First-principles data

- W (Im-3m), O trapped at a vacancy, O next to 5 W, including the vacancy's formation, O taken from O2 gas: PBEsol on rescaled r2SCAN geometries (remark: not checked against measurements) solution energy without ZPE correction 0.91 eV, E_sol incl. r2SCAN ZPE 0.93 eV